trigonal MgZnO₂ in P3m1, P3m1 chemical order, 17% hetero-pairs by SevenNet-0 (machine-learned potential) → formation energy -2.07 eV/atom
tetragonal PtPd₂NiSi₄ in P4mm by DFT (PBEsol) → formation energy -0.58 eV/atom
hexagonal WSeTe in P-6m2 by optB88-vdW → formation energy -0.24 eV/atom
ZnSnS2 in P-6m2 by rev-vdW-DF2 → formation energy -0.52 eV/atom
monoclinic In₃B₃P₄As₂ in Cm by DFT (PBE) → formation energy 0.14 eV/atom
monoclinic ZrWSn₂S₈ in C2/m by DFT-LDA → formation energy -0.78 eV/atom
MoW₂S₃Se₃, 2D sheet by PET-OMat-S (machine-learned potential) → formation energy -0.72 eV/atom
trigonal Cr₂WMoN₄ in P3m1 by MACE-MPA-0 (machine-learned potential) → formation energy -0.40 eV/atom
rhombohedral ZrCo₃B₂ in R-3m by DFT (PBE) → formation energy -0.58 eV/atom
CaScFe4 in F-43m by DFT (PBEsol) → formation energy 0.04 eV/atom
orthorhombic Sr₂Sc₂CoO₆ in Cmce by PBE+U → formation energy -2.96 eV/atom
cubic YCo₃Ni₄O₁₂ in Im-3 by PBE+U → formation energy -1.43 eV/atom
SnGe3Se4 in Pm by DFT-LDA (remark: doubtful: it includes the strain energy of another functional's geometry) → formation energy -0.25 eV/atom
orthorhombic Rb₃VSi₂O₇ in Cmcm by PBE+U → formation energy -2.67 eV/atom
orthorhombic Mn₂InB₂ in Cmmm by r2SCAN meta-GGA (remark: doubtful: it includes the strain energy of another functional's geometry) → formation energy -0.03 eV/atom
BaPbZr2O6 in Pmm2 by DFT (PBEsol) (remark: doubtful: it includes the strain energy of another functional's geometry) → formation energy -2.95 eV/atom
tetragonal Na₂SnCl₆ in P4/mnc by MACE-MPA-0 (machine-learned potential) → formation energy -1.44 eV/atom
monoclinic Mn₂VMoO₈ in C2/m by PBE+U → formation energy -2.12 eV/atom
orthorhombic Cd₅S₂Se₂Te in Imm2 by DFT (PBE) (remark: doubtful: it includes the strain energy of another functional's geometry) → formation energy -0.58 eV/atom
rhombohedral GaAl₆As₆P in R3m by MACE-MPA-0 (machine-learned potential) → formation energy -0.48 eV/atom
rhombohedral SrZn₃O₄ in R-3m by DFT (PBE) → formation energy -1.77 eV/atom
Pb2HfSnO6 in P4/mmm by PW91 (remark: doubtful: it includes the strain energy of another functional's geometry) → formation energy -1.94 eV/atom
CoAgNi2Ge4 in Pm by DFT (PBEsol) → formation energy -0.18 eV/atom
tetragonal AuGaBi₂ in P4/mmm by DFT (PBE) → formation energy 0.07 eV/atom
B2 NiMn in Pm-3m by DFT (PBEsol) → formation energy 0.05 eV/atom
MgSeO4 in Cmcm by MACE-MPA-0 (machine-learned potential) → formation energy -1.58 eV/atom [experimental value: MgSeO4 (phase not stated): formation enthalpy = -968.51 kJ/mol (298 K)]
In3AlB2N6 in Amm2 by r²SCAN+rVV10 (remark: doubtful: it includes the strain energy of another functional's geometry) → formation energy -0.11 eV/atom
monoclinic ZnTiO₃ in C2/m by DFT (PBEsol) (remark: doubtful: it includes the strain energy of another functional's geometry) → formation energy -2.33 eV/atom [experimental value: ZnTiO3 (R-3): formation enthalpy = -309.1 kcal/mol, or -2.681 eV/atom (298 K)]
cubic NbMnCoAl in F-43m by WC → formation energy -0.34 eV/atom
rhombohedral BiAlO₃ in R3 by SevenNet-l3i5 (machine-learned potential) → formation energy -1.92 eV/atom
trigonal TaNbSe₂Te₂ in P3m1 by PBE+D3(BJ) → formation energy -0.59 eV/atom
orthorhombic CrSBr in Pmmn, moments aligned ferromagnetically by rev-vdW-DF2 → formation energy -0.90 eV/atom